Computed values

Within r2SCAN-L, AuAgF6 (space group P312) is found to have a cell volume per atom of 14 Å³ per atom.

Mo₄V (space group R-3m) was studied in PET-OMat-S (machine-learned potential), where its cell volume per atom equals 15 Å³ per atom.